First-principles data

gaseous NbCl4(OtBu) (name: (tert-butoxo)tetrachloroniobium) was studied in ωB97M-V//ωB97X-D3(BJ), where its Cl 3p component of the MO emptied upon vertical ionization equals 100 % and its root-mean-square radius of the orbital emptied on vertical ionisation equals 2.4 Å.

Within rev-vdW-DF2//r2SCAN+rVV10, the reaction La(dmae)3* → La vacancy + La(dmae)3(g) (dmae = 2-dimethylaminoethoxide) at a top La atom (originally bonded to 9 F) on LaF3(0001) (1.33 nm² cell) (remark: not checked against measurements; a state may be metastable; crowded by its periodic images) is found to have a desorption energy (E_des) of the etch product of 5.70 eV.

Within r2SCAN+rVV10, a rearranged form of bare monoclinic ZrO2(001), after replacing 5.6 O per nm² by S (lateral cell area of 1.07 nm²) (remark: a rebuilt layer, which a real surface needn't reach) is found to have a mean net atomic charge (Bader) before modification, surface Zr that gains 2 added S neighbours of 2.61 e, a mean QTAIM (Bader) atomic charge of surface Zr in the modified surface, 2 added S attached of 2.48 e, a pre-modification average Zr–O back-bond distance (bonds that remain unbroken) at surface Zr sites that bind 2 added S of 2.156 Å and a mean Zr–O back-bond length after modification, intact back bonds of surface Zr bonded to 2 added S of 2.163 Å.

Within ωB97M-V/SMD//B3LYP-D4, the second transition state in the aqueous oxidation of the Ge-Ge bond of Ge(OH)2-Ge on an edge of a ten-atom cage cut from germanium and capped with H, as on a (100) face (a cluster model of germanium) by HO2⁻ (3 further explicit waters, etchant at 1 mol/L, multistep oxidation; at this point: Ge-O forms, Ge-Ge breaks, O-O breaks and H transfer) is found to have a WBI(Ge–Ge_leaving) of 0.62, an IAO-derived charge of the germanium center of 1.10 e and an IAO partial charge of the leaving germanium atom of 0.02 e.

An In atom (neighbours O at 2.11, 2.11, 2.12, 2.18 and 2.19 Å; nearest metal In at 3.24 Å; 2.35 Å from the defect) at an O vacancy (charge +2; the missing O was bonded to 3 In; nearest metals In at 2.2 Å, In at 2.3 Å, In at 2.4 Å, In at 3.1 Å and In at 3.2 Å) in am-In2O3 was studied in DFT-r2SCAN (remark: not checked against measurements; a learned potential made the glass; without the cell's charged background, about 0.2 eV higher per unit of positive charge; with the core hole its sign may differ), where its initial-state In 1s core-level shift (CLS) from the mean In binding energy in the defect-free film equals 0.36 eV and its initial-state chemical shift of the In 1s XPS binding energy from the same atom's defect-free value equals 0.56 eV.

The reaction O-Si(SiCl3)(OH)2* + H2O → O-Si(OH)3* + SiHCl3 (co-reactant's ligand exchange; following O-H* + Si2Cl6 → O-Si(SiCl3)Cl2* + HCl and then O-Si(SiCl3)Cl2* + H2O → O-Si(SiCl3)Cl(OH)* + HCl and then O-Si(SiCl3)Cl(OH)* + H2O → O-Si(SiCl3)(OH)2* + HCl; the grafted Si is bonded to one O of the surface; SiCl3 = trichlorosilyl) on α-cristobalite SiO2(101) with 4.9 single silanols per nm² (1.63 nm² cell) was studied in HSE06-D3(BJ)//r2SCAN+rVV10 with a CCSD(T) cluster correction (remark: r2SCAN+rVV10 missed its lab check on barriers; a higher saddle may lie on the way), where its activation energy from the adsorbed state equals 1.28 eV, its energy of the transition state with respect to the infinitely separated reactants equals 0.52 eV and its reverse barrier from the adsorbed products equals 2.15 eV.

Within r2SCAN ΔSCF, a C atom (bonded to 5 Ti at 2.00 to 2.17 Å; 2.1 Å from the defect's centre; 2.0 Å into the electrode from the electrode's outer plane) at a Ti vacancy (4.1 Å into the electrode from the electrode's outer plane) in a stack of monoclinic HfO2(001) sandwiched between Ti3AlC(001) electrodes (remark: atoms' shifts narrowly missed their lab check; one small model of the interface; the stack's own moments are left out) is found to have a Fermi-level-referenced C 1s binding energy (calibrated with one measured line) of 281.61 eV and a C 1s XPS chemical shift from the mean line of the electrode interior in the defect-free stack of -0.37 eV.

Within r2SCAN+rVV10 on rescaled r2SCAN geometries, the P interstitial (P_{i}) in ZrN in Fm-3m (minimum-energy P_N kick-out configuration, P adjacent to 1 N, N host atoms displaced from lattice sites, P delivered from PH3 with release of H2) (remark: not checked against measurements) is found to have a dissolution energy neglecting zero-point vibrations of 5.59 eV and a solution energy with zero-point vibrational energy (ZPVE) evaluated at the r2SCAN level of 5.44 eV.

the reaction Si(CH3)3(NHSiF3) + HF → Si(CH3)3(NH2) + SiF4 in aqueous solution (1 mol dm⁻³ in pure water, undissociated forms, no explicit solvent) was studied in DLPNO-CCSD(T)/CBS//B3LYP-D4 plus ωB97M-V/SMD solvation (remark: checked against only a few measurements; the continuum hydrates HF too weakly), where its ΔG at 25 °C equals -35.7 kJ mol⁻¹.

a Si dangling bond (backed by two N and one O) with added SH near the interface of Si2N2O on Si(001) (3.4 Å into the amorphous Si2N2O from interface 2) was studied in DFT-HSE06 (remark: one site in one model; the site was built around H, so may be tight; a lower structure may be missing; its depth differs with its charge; not checked against measurements), where its SH-radical binding energy (bound if >0), q = 0 before and after binding equals 1.29 eV, its binding energy relative to the gas-phase SH radical (positive when bound), Fermi energy at the VBM of Si equals -0.50 eV, its binding energy of SH relative to the free radical (positive = bound), Fermi energy at the Si gap centre equals 0.07 eV and its energy to remove the bound SH as a free radical, with EF at the CBM of Si equals 0.63 eV.

Within DFT-PBEsol, randomly distributed Ru_Ta substitutional defects in Ta2N in P-3m1 (18% of Ta sites, equivalent to 12.1 per 100 total lattice sites) is found to have a root-mean-square displacement of atoms from their ideal lattice positions of 0.17 Å and an ε₁,max over all cells, relative to the perfect crystal at equal volume, ±2 points of 2.1 %.

Within DFT-r2SCAN, the complex formed by a substitutional Si impurity at the Ge site and a substitutional Si impurity at the Ge site (Si_{Ge}–Si_{Ge}) in quartz-type GeO2 (charge 0, C1 symmetry, local vibrational mode: the 12th highest of 16, in a phonon gap) is found to have a KE(O)/KE(mode) for O at 1.62 Å from defect Si (maximum over 3 such atoms) of 0.23, a proportion of the vibrational mode's kinetic energy carried by an O neighbour 1.62 Å away from the Si of the defect (2nd greatest share of 3 such neighbours) of 0.19, a mode kinetic energy fraction on O at 1.63 Å from the defect Si atom (higher value of 2 such neighbors) of 0.11, a proportion of the vibrational mode's kinetic energy carried by the other atom of the defect's Si pair of 0.10, a kinetic energy distribution (KED) fraction for the 3rd most contributing of 3 O atoms located 1.62 Å from the defect Si of 0.08 and a fraction of the mode's kinetic energy on one of the two Si atoms of the defect of 0.06.

Within LAK on r2SCAN geometries, an O atom (bonded to 2 Ga and 1 Zn; 3.10 Å from the defect) at interstitial H (charge +1; as a hydroxyl; nearest metals Ga at 2.5 Å, Zn at 2.6 Å, Zn at 2.9 Å, Zn at 2.9 Å and Zn at 3.0 Å) in gallium zinc oxide (amorphous, 1 Ga per 5 Zn) (remark: such values missed their lab check; a learned potential made the glass) is found to have a ¹⁷O NMR quadrupolar coupling parameter C_Q of 4.39 MHz.

the reaction cyclo[CH2CH2CH2CH2CH]* → cyclo[CH2CH2CH2CHCH]* + H* on Mo/N-terminated β-Mo2N(001) was studied in harmonic transition-state theory on optB88-vdW//rev-vdW-DF2 (remark: the same calculation in rev-vdW-DF2 missed its lab check on barriers), where its log10(kf/s⁻¹) at 200 °C equals 8.6, its log10(kf/s⁻¹) at 300 °C equals 9.3, its log10(kf/s⁻¹) at 400 °C equals 9.8 and its log10 of the site-normalized backward rate constant in s⁻¹ at unit coverages, 300 °C equals 5.7.

Within HSE06 + one-dimensional multiphonon theory, a substitutional Pd impurity at the Ti site (Pd_{Ti}) in antiferrodistortive SrTiO3 (spin-polarized, total moment 0 μB at charge state 0 and 1 μB at charge state -1) (remark: the carrier changes its orbital on the way; depends on the cell's size; may include a distortion of the host itself; other routes probably dominate; such values missed their lab check badly, and real capture can be far faster) is found to have a hole-capture cross section of the -1 charge state at 300 K, direct multiphonon process of 4.5e-19 cm², a hole-capture cross section of the -1 charge state at 150 K, direct multiphonon process of 2.6e-19 cm², a hole-capture cross section of the -1 charge state at 450 K, direct multiphonon process of 9.8e-19 cm², a direct multiphonon rate coefficient for hole capture at T = 300 K into the defect with initial charge q = -1 of 2.9e-12 cm³/s and an Ea of the hole-capture cross-section σp(T) around 300 K (initial charge state q = -1) of 0.04 eV.

Lu on Hf's site next to interstitial Cu in monoclinic HfO2 in P21/c (charge +1, spin 1/2, about C1 symmetry, nucleus: Lu with 7 O at 2.14 to 2.32 Å, part of the defect, 2.99 Å from the atom with the most spin) was studied in DD-PBE0 on HSE06 geometries (remark: the isotropic part lacks core polarization), where its isotropic hyperfine constant a_iso of lutetium-175 equals -8.04 MHz and its anisotropic ¹⁷⁵Lu hyperfine constant b (A∥ = a + 2b) equals 0.29 MHz.

Within transition-state theory on rev-vdW-DF2//r2SCAN+rVV10, the reaction O-InCl2* + H2O → O-InCl(OH)* + HCl (co-reactant's ligand exchange; following O-H* + InCl3 → O-InCl2* + HCl; the grafted In is bonded to one O and one OH of the surface) on hydroxylated rutile SnO2(110) with 4.7 terminal OH and 4.7 μ-OH per nm² (1.29 nm² slab cell) (remark: r2SCAN+rVV10 missed its lab check on barriers; sensitive to the slab's thickness; the products lie above the transition state) is found to have a log10 of the rate coefficient in s⁻¹ for crossing the barrier out of the adsorbed state at 300 °C of 4.3 and a log10 of the rate coefficient in s⁻¹ for crossing the barrier out of the adsorbed state at 400 °C of 5.6.

Within ωB97M-V/SMD//B3LYP-D4, water attack on the Si-O linkage in the Si(OSiH3)3-OH cluster (a model of SiO2), assisted by NH4⁺, in aqueous solution (3 extra explicit H2O, [etchant] = 1 M, associative pathway) (remark: this method missed its lab check) is found to have a reactant-complex free energy at 25 °C, referenced to the free reactants of 27.0 kJ mol⁻¹, a Gibbs free energy of the first transition state (Si-O bond formation and 2 H transfers) relative to the separated reactants at 25 °C of 91.8 kJ mol⁻¹, a relative Gibbs energy of the intermediate adduct (25 °C, separated reactants taken as zero) of 87.7 kJ mol⁻¹ and a ΔG of the product complex vs. separated reactants (25 °C) of 26.2 kJ mol⁻¹.

the splitting of Si(OSiH3)2(OH)-OH (model cluster for SiO2) at its Si–O bond by aqueous HF with two etchant molecules taking part (associative reaction path, 1 M etchant as a preformed complex, 3 added explicit waters) was studied in ωB97M-V/SMD//B3LYP-D4 (remark: this method missed its lab check), where its ΔEel(separated reactants → product complex) equals -57.8 kJ mol⁻¹.

Within DFT-HSE06, Sc on Hf's site in HfZrO4 in Pc (polar orthorhombic phase, Hf and Zr in alternate (001) planes, charge 0, spin 1/2, about C1 symmetry, nucleus: O with 2 Zr at 2.11 to 2.22 Å, 1 Hf at 2.12 Å and 1 Sc at 2.32 Å, 2.77 Å from the atom with the most spin) (remark: a lower, rearranged state exists) is found to have a principal component of A(¹⁷O) with the smallest absolute value of -0.28 MHz, a principal component of A(¹⁷O) with the second-largest magnitude of -0.38 MHz, a ¹⁷O HFC principal value Aii (greatest in magnitude) of -12.6 MHz and a core contribution to the ¹⁷O Fermi contact term of 3.17 MHz.

Mg on Al's site next to a vacancy of Al in theta-Al2O3 in C2/m (charge -1, spin 3/2, on the Al site with 4 O at a mean 1.77 Å and the Al site with 6 O at a mean 1.93 Å, about Cs symmetry) was studied in PBEsol on HSE06 geometries (remark: the ground state is unsure), where its combined contribution of all aluminum atoms to the net spin magnetisation equals -0.02 electrons, its combined contribution of all magnesium atoms to the net spin magnetisation equals 0.00 electrons and its combined contribution of all oxygen atoms to the net spin magnetisation equals 3.02 electrons.

a bilayer of GaSe-type In2SSe (S-In-In-Se from the bottom) sliding from AbbA BaaB to AbbA CbbC stacking (stacking notation starts at the bottom, capitals mark anions) was studied in r2SCAN+rVV10 (remark: not checked against measurements), where its activation energy for sliding out of the AbbA CbbC stacking equals 17.01 meV per unit cell and its peak interlayer shear stress (out of AbbA BaaB stacking) equals 301 MPa.

Within r2SCAN+rVV10, the reaction GeH3* → GeH2* + H* (decomposition of an adsorbed fragment; the group's H moves to a surface Si atom that is three or more bonds from its site, and its Ge atom bonds to a surface Si atom that is bonded to its site) at the two atoms of one dimer (Si-GeH3 and Si-H) on otherwise clean Si(001) surface in its 2×1 reconstruction under −1.5% in-plane strain (2.29 nm² slab cell) (remark: not checked against measurements) is found to have a best-site reaction energy to the product, among the sites sampled of -1.07 eV.

The complex formed by a substitutional P impurity at the Si site and the H interstitial (P_{Si}–H_{i}) in hafnon (HfSiO4) (charge -2, atom: O with 1 P at 1.60 Å and 2 Hf at 2.16 to 2.34 Å, 1.6 Å from the defect) was studied in DFT-r2SCAN, where its ground-state Bader charge of O equals -1.45 e and its O Bader charge variation ΔQ with respect to the perfect lattice equals 0.03 e.

the protonolysis reaction Ta(CH3)3Cl2(g) + CH3SH(g) → Ta(CH3S)(CH3)3Cl(g) + HCl(g) was studied in transition-state theory with Eckart tunneling on PBE0-D3(BJ)//ωB97X-D3(BJ) (remark: the same calculation in ωB97M-V missed its lab check on rates), where its log₁₀ of the second-order rate constant (cm³ molecule⁻¹ s⁻¹) in the infinite-pressure limit at 100 °C equals -24.3, its log₁₀ of the second-order rate constant (cm³ molecule⁻¹ s⁻¹) in the infinite-pressure limit at 200 °C equals -22.1, its log₁₀ of the second-order rate constant (cm³ molecule⁻¹ s⁻¹) in the infinite-pressure limit at 300 °C equals -20.7 and its log₁₀ of the second-order rate constant (cm³ molecule⁻¹ s⁻¹) in the infinite-pressure limit at 400 °C equals -19.6.

A substitutional Os impurity at the N site (Os_{N}) in VN in P-6m2 (chemical potentials bounded by the elemental phases or spontaneous vacancy formation, competing compounds not considered) was studied in PBEsol on r2SCAN geometries (remark: not checked against measurements), where its Os impurity formation energy in the V-rich limit, referenced to bulk Os equals 8.61 eV and its Os impurity formation energy in the N-rich limit, referenced to bulk Os equals 11.36 eV.

Within HSE06 on r2SCAN geometries, BN in P6_3mc (wurtzite phase, under uniaxial tensile stress in the [0001] direction) (remark: the same calculation in r2SCAN missed its lab check) is found to have a theoretical tensile strength (estimated at the strain of the r2SCAN stress peak) of 62.5 GPa.

Within harmonic transition-state theory on optB88-vdW//rev-vdW-DF2, the reaction Ir(C2H4)2(Cp)* → Ir(cyclo[CCHCHCHCH])(C2H4)2* + H* on Ir(111) precovered with 3.7 NH per nm² (simulation cell of 1.61 nm² in the surface plane) (remark: the same calculation in rev-vdW-DF2 missed its lab check on clean surfaces' barriers; the layer has a lower arrangement that the search missed; the layer rearranges into a lower form than its reference; the search may have missed a lower arrangement of the layer; any barrier to entering the layer is left out; may be too fast, as any rise to the separated fragments isn't counted) is found to have a log10 of the reactive uptake coefficient at 300 °C, excluding site blocking by the layer of 0.0.

Within transition-state theory on HSE06-D3(BJ)//r2SCAN+rVV10 with a ωB97M-V cluster correction, the etch step (*N)2(*NH)SiF + HF(g) → (*N)2SiF2···*NH2 (HF adding across the Si-N back bond (to *NH), with a neighbouring group of the surface as the proton's relay) on β-Si3N4(0001) slab capped with 6.0 OH/nm² and 6.0 NH/nm² (periodic slab with a lateral area of 1.50 nm²) (remark: r2SCAN+rVV10 missed its lab check on barriers; the surface is metastable, as it has a lower form) is found to have a common logarithm of the rate coefficient in s⁻¹ for crossing the barrier from the adsorbed state at 25 °C of -10.7, a common logarithm of the rate coefficient in s⁻¹ for crossing the barrier from the adsorbed state at 250 °C of -1.0 and a common logarithm of the rate coefficient in s⁻¹ for crossing the barrier from the adsorbed state at 600 °C of 4.1.

rock salt Al0.67Sc0.33N with Mg on 4.17% of the cation sites and Ti on 4.17% of the cation sites (stress-free, one quasi-random Al28Sc16Ti2Mg2N48 cell) was studied in r2SCAN+rVV10, where its volume per cation equals 18.94 Å3.

Within LAK on r2SCAN geometries, an O atom (bonded to 1 In and 2 Zn; 2.68 Å from the defect) at interstitial H (charge -1; as H on metal; nearest metals Zn at 1.8 Å, In at 2.0 Å, Zn at 2.6 Å, Ga at 2.8 Å and Ga at 2.9 Å) in non-crystalline In–Ga–Zn oxide with [In]:[Ga]:[Zn] = 1:3:2 (remark: such values missed their lab check; a learned potential made the glass; usually not the lowest form at this charge) is found to have a ¹⁷O NMR quadrupolar coupling parameter C_Q of -3.66 MHz.

Within DD-PBE0 on HSE06 geometries, the complex formed by a substitutional Sn impurity at the Ge site and the H interstitial (Sn_{Ge}–H_{i}) in zincblende Si0.5Ge0.5 in F-43m (an ordered alloy, charge 0, spin 1/2, about C3v symmetry, nucleus: Si with 3 Ge at 2.39 to 2.40 Å and 1 Sn at 2.55 Å, 2.55 Å from the atom with the most spin, mean of 3 alike) (remark: this charge is never the stable one; sensitive to the k-mesh; rough, as it's sensitive to the k-mesh; the isotropic part lacks core polarization) is found to have an isotropic part of the ²⁹Si hyperfine tensor of -3.44 MHz and an anisotropic part b of the silicon-29 hyperfine interaction (where A∥ = a + 2b) of -3.16 MHz.